Computed values

Compound	Space group	Case	Functional	Remark	Result	experimental value
Dy2Ru2GaSi3	Pm	-	DFT-r2SCAN	-	cell volume per atom 18 Å3/atom	-
Co₃TeO₈	R3̄m, No. 166	-	r2SCAN+rVV10	-	cell volume per atom 11 Å3/atom	-
KSc₃In₂Se₆	Cmcm, No. 63	-	DFT-r2SCAN	-	cell volume per atom 26 Å3/atom	-
ScFeRh₂	Fm3̄m, No. 225	-	DFT-r2SCAN	-	largest atom-resolved magnetic moment 3.53 μ_B; magnetization 0.90 T; spin polarization ratio at the Fermi energy (absolute value) 57 %; energy change from FM to the most stable non-FM ordering 123 meV per magnetic atom	-
BaMgTe₂	I4̄2d, No. 122	-	DFT-HSE06	-	calculated Eg (direct) 2.38 eV; calculated band gap in the presence of spin-orbit coupling 2.27 eV	-
BaYSbS	P4/nmm	-	r2SCAN+rVV10	-	cell volume per atom 31 Å3/atom	-
Ga₃BSe₆	P31m, No. 157	-	r2SCAN+rVV10	-	cell volume per atom 25 Å3/atom	-
NaSn₂I₃Br₂	Cmcm, No. 63	-	a fit to the RPA's screening (on r2SCAN's bands)	-	inverse range of the dielectric screening 1.03 Å⁻¹	-
BaYGaTaN₃	Cmcm, No. 63	-	DFT-r2SCAN	-	formation enthalpy -1.3 eV atom⁻¹	-
Hf8Ti25Si15	I422	-	DFT-r2SCAN	-	B0 143 GPa	-
Fe₂Pt₃Bi	I4/mmm, No. 139	(001) surface	DFT-r2SCAN	-	surface energy γ 0.2 J/m^2	-
Li₃Ca₈Co₅Si₈O₃₂	P1̄, No. 2	-	DFT-r2SCAN	the magnetic order is undecided	net magnetic moment μ 0.1 μB per atom	-
CdSnO3	Pnma	-	DFT-r2SCAN	-	B0 186 GPa	CdSnO3 (phase not stated): bulk modulus 185 GPa
Hf₃C	R3̄m, No. 166	-	DFT-r2SCAN	-	calculated E_gap 0.0 eV	-
TlYO₂	R3̄m, No. 166	(0001) surface	r2SCAN+rVV10	-	surface energy γ 0.3 J/m^2	-
In₂GaAlAs₄	R3m, No. 160	-	r2SCAN+rVV10	-	cell volume per atom 25 Å3/atom	-